Computed values

formula & symmetry & system & functional & remark & result \\
\hline
ZrSiO4 & I41/amd & Ag on Si's site, with the pure elements as reservoirs & rev-vdW-DF2 with HSE06 band edges & not converged with the cell's size; not checked against measurements & formation energy with the Fermi level at midgap 10.82 eV; favored charge state for the Fermi level at the gap center -2 e \\
InAl3As4 & P-43m & Li on In's site, an ordered alloy, with the pure elements as reservoirs & r2SCAN with HSE06 band edges & not checked against measurements & formation energy with the Fermi level at midgap 0.69 eV; favored charge state for the Fermi level at the gap center -2 e \\
anosovite-type Ta$_3$N$_5$ & - & Pd$_\text{i}$, each chemical potential set to the energy per atom of the pure element & DFT-HSE06 & a lower state may be missing; a hybrid suits this metal reservoir poorly; not checked against measurements & formation energy with the Fermi level at midgap 0.55 eV; favored charge state for the Fermi level at the gap center 2 e; formation energy E$_f$ of the defect with charge +2 for a Fermi level at the top of the valence band -1.73 eV; formation energy E$_f$ of the defect with charge +1 for a Fermi level at the top of the valence band -0.39 eV; formation energy E$_f$ of the defect with charge 0 for a Fermi level at the top of the valence band 0.99 eV \\
cubic CdTe & - & Ta$_\text{Cd}$, each chemical potential set to the energy per atom of the pure element & rev-vdW-DF2 with HSE06 band edges & not checked against measurements & formation energy with the Fermi level at midgap 2.63 eV; favored charge state for the Fermi level at the gap center 1 e \\
Mg3CdTe4 & P-43m & interstitial K, an ordered alloy, with the pure elements as reservoirs & DFT-HSE06 & a lower state may be missing; not checked against measurements & formation energy with the Fermi level at midgap 0.09 eV; favored charge state for the Fermi level at the gap center 1 e; formation energy E$_f$ of the defect with charge +1 for a Fermi level at the top of the valence band -1.28 eV \\
monoclinic As$_2$Se$_3$ & - & Ir$_\text{As}$, 3-fold Se-coordinated 4e site, d$_{avg}$ = 2.43 Å, each μ fixed at its elemental-phase value & r2SCAN+rVV10 with HSE06 band edges & a lower state may be missing; not checked against measurements & formation energy with the Fermi level at midgap 1.30 eV; favored charge state for the Fermi level at the gap center 0.00 e \\
rhombohedral Bi2Se3 & R-3m & C on Bi's site, with the pure elements as reservoirs & DFT-HSE06 & not checked against measurements & formation energy with the Fermi level at midgap 3.98 eV; favored charge state for the Fermi level at the gap center 1 e; formation energy E$_f$ of the defect with charge +1 for a Fermi level at the top of the valence band 3.56 eV \\
ordered Ga$_{0.75}$Al$_{0.25}$P & P$\bar{4}$3m & Mo$_\text{Ga}$, atomically ordered alloy, each species in equilibrium with its pure elemental phase & DFT-HSE06 & a hybrid suits this metal reservoir poorly; not checked against measurements & formation energy with the Fermi level at midgap 2.55 eV; favored charge state for the Fermi level at the gap center 0.00 e; formation energy E$_f$ of the defect with charge +1 for a Fermi level at the top of the valence band 1.52 eV; formation energy E$_f$ of the defect with charge 0 for a Fermi level at the top of the valence band 2.55 eV; formation energy E$_f$ of the defect with charge -1 for a Fermi level at the top of the valence band 4.26 eV \\
GeAsSe & Pnna & Bi$_\text{Se}$, each chemical potential set to the energy per atom of the pure element & rev-vdW-DF2 with HSE06 band edges & not converged with the cell's size; not checked against measurements & formation energy with the Fermi level at midgap 1.41 eV; favored charge state for the Fermi level at the gap center 0.00 e \\
ordered GeSe$_{0.75}$S$_{0.25}$ & P$\bar{1}$ & O$_\text{Se}$, ordered alloy, Wyckoff site 2i with 3 Ge neighbors at an average distance of 2.56 Å, chemical potentials of the pure elements & DFT-HSE06 & not checked against measurements & formation energy with the Fermi level at midgap -1.15 eV; favored charge state for the Fermi level at the gap center 0.00 e; formation energy E$_f$ of the defect with charge 0 for a Fermi level at the top of the valence band -1.15 eV; formation energy E$_f$ of the defect with charge -2 for a Fermi level at the top of the valence band 1.68 eV \\
3R-MoS$_2$ & - & Ba$_\text{Mo}$, each chemical potential set to the energy per atom of the pure element & rev-vdW-DF2 with HSE06 band edges & not checked against measurements & formation energy with the Fermi level at midgap 5.36 eV; favored charge state for the Fermi level at the gap center -1 e \\
ordered In$_{0.75}$Al$_{0.25}$As & P$\bar{4}$3m & Mn$_\text{In}$, atomically ordered alloy, each species in equilibrium with its pure elemental phase & rev-vdW-DF2 with HSE06 band edges & not converged with the cell's size; not checked against measurements & formation energy with the Fermi level at midgap 0.96 eV; favored charge state for the Fermi level at the gap center 0.00 e \\
ordered Ga$_{0.25}$Al$_{0.75}$P & P$\bar{4}$3m & Al-site vanadium, atomically ordered alloy, each species in equilibrium with its pure elemental phase & rev-vdW-DF2 with HSE06 band edges & not checked against measurements & formation energy with the Fermi level at midgap 1.74 eV; favored charge state for the Fermi level at the gap center 0.00 e \\
Aurivillius-phase Ta$_2$Bi$_2$SrO$_9$ & Cmc2$_1$ & Mn$_\text{i}$, each chemical potential set to the energy per atom of the pure element & r2SCAN with HSE06 band edges & a lower state may be missing; not checked against measurements & formation energy with the Fermi level at midgap -2.34 eV; favored charge state for the Fermi level at the gap center 3 e \\
MgZnSe2 & P-4m2 & Te on Se's site, an ordered alloy, with the pure elements as reservoirs & rev-vdW-DF2 with HSE06 band edges & not checked against measurements & formation energy with the Fermi level at midgap 0.90 eV; favored charge state for the Fermi level at the gap center 0.00 e \\
rock salt PbS & - & I$_\text{S}$, each chemical potential set to the energy per atom of the pure element & r2SCAN+rVV10 with HSE06 band edges & not checked against measurements & formation energy with the Fermi level at midgap 0.63 eV; favored charge state for the Fermi level at the gap center 1 e \\
TiZrPb$_2$O$_6$ & R3m & Sc$_\text{Pb}$, at the 3a Wyckoff position, CN = 9 (O), d$_{avg}$ = 2.77 Å, Δμ$_i$ = 0 for all exchanged species, referenced to the pure elements & rev-vdW-DF2 with HSE06 band edges & not checked against measurements & formation energy with the Fermi level at midgap -4.34 eV; favored charge state for the Fermi level at the gap center 1 e \\
wurtzite BeO & P63mc & Au on Be's site, with the pure elements as reservoirs & r2SCAN with HSE06 band edges & not converged with the cell's size; not checked against measurements & formation energy with the Fermi level at midgap 9.93 eV; favored charge state for the Fermi level at the gap center -1 e \\
luzonite-type Ga$_{0.75}$Al$_{0.25}$As & - & Si$_\text{Ga}$, atomically ordered alloy, each species in equilibrium with its pure elemental phase & DFT-HSE06 & not checked against measurements & formation energy with the Fermi level at midgap 1.00 eV; favored charge state for the Fermi level at the gap center 1 e; formation energy E$_f$ of the defect with charge +1 for a Fermi level at the top of the valence band 0.17 eV \\
rhombohedral YOF & - & Br$_\text{O}$, each chemical potential set to the energy per atom of the pure element & r2SCAN with HSE06 band edges & not converged with the cell's size; not checked against measurements & formation energy with the Fermi level at midgap 5.34 eV; favored charge state for the Fermi level at the gap center 1 e \\
CaF2 & Fm-3m & K on Ca's site, with the pure elements as reservoirs & DFT-HSE06 & not checked against measurements & formation energy with the Fermi level at midgap 4.39 eV; favored charge state for the Fermi level at the gap center -1 e; formation energy E$_f$ of the defect with charge +1 for a Fermi level at the top of the valence band 7.34 eV; formation energy E$_f$ of the defect with charge 0 for a Fermi level at the top of the valence band 8.05 eV; formation energy E$_f$ of the defect with charge -1 for a Fermi level at the top of the valence band 9.12 eV \\
ZrPbO$_3$ & Pbam & Ru$_\text{i}$, each chemical potential set to the energy per atom of the pure element & r2SCAN with HSE06 band edges & a lower state may be missing; not checked against measurements & formation energy with the Fermi level at midgap 2.43 eV; favored charge state for the Fermi level at the gap center 2 e \\
ceria (CeO2) & Fm-3m & interstitial Au, with the pure elements as reservoirs & DFT-HSE06 & a lower state may be missing; not checked against measurements & formation energy with the Fermi level at midgap 4.29 eV; favored charge state for the Fermi level at the gap center 3 e; formation energy E$_f$ of the defect with charge +3 for a Fermi level at the top of the valence band -1.15 eV; formation energy E$_f$ of the defect with charge +1 for a Fermi level at the top of the valence band 2.63 eV; formation energy E$_f$ of the defect with charge 0 for a Fermi level at the top of the valence band 5.60 eV \\
rhombohedral TiBaO$_3$ & - & Ag$_\text{i}$, each chemical potential set to the energy per atom of the pure element & DFT-HSE06 & a lower state may be missing; not checked against measurements & formation energy with the Fermi level at midgap 5.48 eV; favored charge state for the Fermi level at the gap center 1 e; formation energy E$_f$ of the defect with charge +3 for a Fermi level at the top of the valence band -0.07 eV; formation energy E$_f$ of the defect with charge +2 for a Fermi level at the top of the valence band 1.47 eV; formation energy E$_f$ of the defect with charge +1 for a Fermi level at the top of the valence band 3.40 eV \\